Computed values

According to HSE06 ΔSCF on r²SCAN+rVV10 geometries, a C atom (in C6H20N4Ta; bonded to 3 H and N; one of 6 alike) of the adsorbed product of the step N-Ta(NMe2)4* + NH3 → N-Ta(NH2)(NMe2)3* + HNMe2 (earlier: Ta(NMe2)5 binds at N-H and loses NMe2 as HNMe2) on β-Si3N4(0001) termination carrying 6.0 NH2 + 6.0 NH per nm² (coverage = 0.67/nm2) (remark: not checked against measurements; the product may have lower forms) has a core-level C 1s binding-energy shift (relative to C bonded to 3 H and N in gaseous Ta(NMe2)5) of -0.85 eV.
At the r²SCAN-D4//ωB97X-D3(BJ) level, the gas-phase dissociative electron attachment e⁻ + SnH3(NMe2) → SnH2(NMe2) + H⁻ (remark: not checked against measurements) shows a thermochemical threshold at 0 K of 2.11 eV.
According to r²SCAN, the O-site N dopant in low-density a-InGaZnO4 (5.53 g/cc) (O site, originally CN = 3 with r(O–Ga) = 1.81, 1.90 Å and r(O–In) = 2.14 Å, E_C − E_F = 0, w.r.t. ½N2 and ½O2) (remark: a learned potential made the glass; not checked against measurements, and a related check on crystals missed; one site in one model) has an E_form, charge state +1 of 5.86 eV and an E_form, charge state -1 of 4.25 eV.
According to B2GP-PLYP-D3(BJ)//ωB97X-D3(BJ), the gas-phase dissociative electron attachment e⁻ + AlMe2I → AlMeI⁻ + CH3 (remark: not checked against measurements) has a thermochemical threshold at 0 K of 1.70 eV.
At the r²SCAN on r²SCAN+rVV10 geometries level, an Al atom (in C4H9AlO; bonded to O and C, and to 2 O of the surface) of the adsorbed product of the step O-AlMe(OiPr)* + H → O-AlMe(OCMe2)* + H2 (earlier: AlMe2(OiPr) monomer binds at O-H and loses Me as CH4) on α-cristobalite SiO2(101) with 4.9 Q³ silanols/nm² (coverage = 0.61/nm2) (remark: the product may have lower forms) shows an initial-state Bader charge of Al (no core hole) of 2.42 e, a final-state partial charge on Al from Bader analysis, including the charge of the core hole of 2.75 e and a number of electrons gained by the adsorbate on core-hole formation from Bader analysis, which overestimates the charge transfer of 0.24.
At the r²SCAN+rVV10 level, one Ar atom in vitreous Si2N2O (at rest in the lowest-energy site of one cell, centered 2.53 Å from the nearest atom of the pristine glass, shortest contact Ar–O 2.70 Å) (remark: a learned potential made the glass) shows an atoms-in-molecules (AIM) charge on argon of -0.02 e, a displacement of the most displaced atom of the amorphous host of 0.19 angstrom and a deformation energy of the glass of 0.15 eV.
At the transition-state theory on rev-vdW-DF2//r²SCAN+rVV10 level, the reaction Ru(EtCp)2 → C14H17Ru* + H* (by C-H scission; Ru(EtCp)2 = bis(ethylcyclopentadienyl)ruthenium) at a full inhibitor layer of 2,2,6,6-tetramethyl-3,5-heptanedione (enol) (bound by Hthd → C11H19O2* + ½ H2; 1.9 per nm²), less one molecule per cell, on bare Ru(0001) (1.57 nm² cell, gas at 10 Pa) (remark: not checked against measurements; the inhibitors move aside, over an unknown barrier; with estimated vibrations) shows an activation energy for reaction out of the adsorbed state from the Arrhenius equation at 250 °C of 0.86 eV, a log10 of the rate constant from the adsorbed state in s⁻¹ at 250 °C of 4.8, a log10 of the back-reaction rate constant in s⁻¹ at 250 °C of 6.7 and a log10 of the reactive uptake coefficient at 250 °C of -1.7.
At the r²SCAN level, a pair of substitutional ruthenium atoms on the Cu sublattice of Cu (space group Fm-3m) (108-site supercell, pair separation 2.42 Å, lattice-site separation 2.53 Å, 4 common host neighbors) shows a μ(Ru) of 0.00 μ_B.
At the r²SCAN level, a missing Pd atom (V_Pd) in Pd2Si (space group P-62m) (remark: not checked against measurements; the crystal distorts easily, so it may depend on the cell) shows a ΔV_m for basal-plane hops of 6.3 Å3 and an unstable-mode frequency (magnitude) at the saddle point for a jump in the ab plane of 1.7 THz.
At the ωB97M-V//ωB97X-D3(BJ) level, the gas-phase dissociation Mo(iPrCp)2H⁺ (rearranged) → Mo(iPrCp)H + iPrCp⁺ (rearranged) (remark: not checked against measurements; a ground state's spin is unsure) shows a dissociation energy D_0 of 6.26 eV.
According to r²SCAN-D4/SMD//B3LYP-D4, the aqueous oxidation of the Ge-Si bond of GeH-Si at a corner of a ten-atom cage cut from silicon and capped with H, as on a (111) face, with Si elsewhere (a cluster model of SiGe) by H2O2 (1 M etchant plus 3 more explicit water molecules, one-step oxidation channel, not the lowest channel identified) (remark: this method missed its lab check; ωB97M-V's barriers for Ge and SiGe are far above those from measured etch rates) has a ΔG‡ at 25 °C (maximum rise in G from the reactants or any prior minimum) of 91.1 kJ mol⁻¹.
At the transition-state theory on HSE06-D3(BJ)//r²SCAN+rVV10 level, the etch step *OH + *OH → *O + H2O(g) (H2O forming from OH and a neighbouring OH; once the site has reacted with 2 HF) on clean SrO-terminated (001) surface of tetragonal SrTiO3 (A = 1.21 nm² per surface cell) (remark: not checked against measurements; the initial surface may have a lower form; the products lie above the transition state) shows a log10(k/s⁻¹) for barrier crossing at 25 °C of -2.1, a log10(k/s⁻¹) for barrier crossing at 250 °C of 5.0 and a log10(k/s⁻¹) for barrier crossing at 600 °C of 8.8.
According to PBE0-D3(BJ)//ωB97X-D3(BJ), the gas-phase dissociative ionization e⁻ + GeMeCl → GeMe + Cl⁺ + 2 e⁻ (remark: not checked against measurements) has a thermochemical threshold at 0 K of 17.13 eV.
According to r²SCAN+rVV10, a single Cu adatom on W(110) (remark: this method missed its lab check on barriers) has an E_d (hopping, easiest direction) of 0.324 eV.
According to harmonic transition-state theory on optB88-vdW//rev-vdW-DF2, MoO2I2(ads) → MoO2I(ads) + I(ads) on Mo(110) at a C precoverage of 8.9 nm⁻² (lateral cell area: 1.12 nm²) (remark: the same calculation in rev-vdW-DF2 missed its lab check on clean surfaces' barriers; the layer has a lower arrangement that the search missed; the surface itself rearranges; the layer rearranges into a higher form than its reference, and a lower one may exist; may include a further rebuilding of the surface) has a base-10 logarithm of the reaction probability per incident gas molecule at 300 °C, if not blocked by the layer of 0.0.
At the r²SCAN+rVV10 level, Hf on Mo's site in 3R-MoS2 (space group R3m) shows a Bader charge of the Hf atom in charge state -1 of 1.94 e and a Bader charge of the Hf atom in charge state -2 of 1.92 e.